When tetragonal Sn₄GeTe₅ (space group I4) (sheared by +3.38% between the [100] and [001] axes) is calculated with r2SCAN, the average nearest-neighbor distance ⟨d_NN⟩ is 2.958 Å, the min. Ge–1NN distance is 2.793 Å and the longest center-to-vertex distance in the Ge coordination polyhedron is 3.301 Å.

We ran WC on Ga5P2As3 (space group I-4m2) and found that its ΔE_f is -0.35 eV/atom.

We ran HISS on cubic TaMnFeSn (space group F4̄3m) and found that its compression modulus is 247 GPa.

We ran HSE06 on monoclinic AgIn₂NiBiSb (space group C2) and found that its lowest optical phonon frequency at Γ (imaginary shown as negative) is -41.36 cm⁻¹.

When monoclinic Y₇InO₁₂ (space group Pm) is calculated with r2SCAN, the lowest optical phonon frequency at Γ (imaginary shown as negative) is -69.02 cm⁻¹, the ε_∞ (isotropic average) is 4.489 and the orientationally averaged refractive index in the long-wavelength limit is 2.119.

When trigonal YAsO₂S (space group P3m1) is calculated with PBEsol, the electron band mass is 0.52 mₑ.

We ran RS-DDH on hexagonal SnCdSeTe (space group P6₃mc) (in the unit cell of SnZnSeTe) and found that its computed electronic band gap is 0.71 eV.

When Sr2CdIn3 (space group Cm) is calculated with r2SCAN, the ΔE_f is -0.57 eV/atom.

We ran r²SCAN+SOC on rhombohedral Ga₄AlN₂P₃ (space group R3m) and found that its electronic DOS in a window of about ±0.2 eV centered on the Fermi energy is 0.042 states/eV per atom.

We ran SOGGA11 on beta-BaHfP₂O₈ and found that its ΔE_f is -2.72 eV/atom.

When monoclinic Na₂LiVS₂Se₂ (space group P2) is calculated with r²SCAN+D3(BJ)-ATM, the ε_∞ (isotropic average) is 2.755 and the orientationally averaged refractive index in the long-wavelength limit is 1.660.

When rhombohedral InGa₄P₂As₃ (space group R3m) is calculated with PET-MAD-S 1.6 (machine-learned potential) (remark: without LO-TO splitting), the highest Γ-point phonon frequency is 367 cm⁻¹.

We ran r2SCAN on orthorhombic In₄GaAsSb₄ (space group Imm2) and found that its ΔE_f is -0.25 eV/atom.

We ran WC on MAX-phase Zr₂InN ((0001) in-plane biaxial strain of -1.5%) and found that its electronic DOS in a window of about ±0.2 eV centered on the Fermi energy is 0.382 states/eV per atom.

We ran PBEsol on TaVN2 (space group Cmc21) and found that its volume is 9.6 Å3/atom.

When rhombohedral Cs₃AsS₃ (space group R3m) is calculated with r²SCAN+D4 (remark: without LO-TO splitting), the highest Γ-point phonon frequency is 366 cm⁻¹.

We ran vdW-DF2 on cubic ZrRuCoAl (space group F4̄3m) and found that its volume is 15.6 Å3/atom.

We ran PBEsol on BaCaGe4O10 (space group P1) and found that its lowest optical phonon frequency at Γ (imaginary shown as negative) is 74.42 cm⁻¹, its ε_∞ (isotropic average) is 4.057 and its orientationally averaged refractive index in the long-wavelength limit is 2.014.

When tetragonal MgCd₄Se₅ (space group I4̄m2) is calculated with r2SCAN, the electron band mass is 0.13 mₑ.

When tetragonal Y₂Sc₂Si₂N (space group I4/mmm) is calculated with PET-OMat-S (machine-learned potential), the c44 is 44.29 GPa, the ν_H is 0.238, the polycrystalline P-wave velocity is 6.533 km s⁻¹, the speed of sound (shear waves, polycrystal) is 3.832 km s⁻¹ and the Debye temperature from elastic wave velocities is 467.5 K.

We ran MS2 on cubic Zn₃GaN₄ (space group P4̄3m) (remark: doubtful: it includes the strain energy of another functional's geometry) and found that its mixing enthalpy with respect to F4̄3m ZnN and F4̄3m GaN is 19.88 meV per atom.

When Fe7Pt (space group Im-3m) (on the lattice of Fe7Ni) is calculated with SevenNet-0 (machine-learned potential), the lowest optical phonon frequency at Γ (imaginary shown as negative) is -76.73 cm⁻¹.

When tetragonal Mg₂PtAuSb₂ (space group P4̄m2) is calculated with r2SCAN, the compression modulus is 92 GPa.

We ran PBEsol on tetragonal Ca₂Ni (space group I4/mcm) and found that its in-plane ρλ product is 23.52 10⁻¹⁶ Ω m², its out-of-plane (c-axis) ρλ product is 16.00 10⁻¹⁶ Ω m², its ν_H is 0.290, its polycrystalline P-wave velocity is 4.488 km s⁻¹, its speed of sound (shear waves, polycrystal) is 2.438 km s⁻¹ and its Debye temperature from elastic wave velocities is 277.8 K.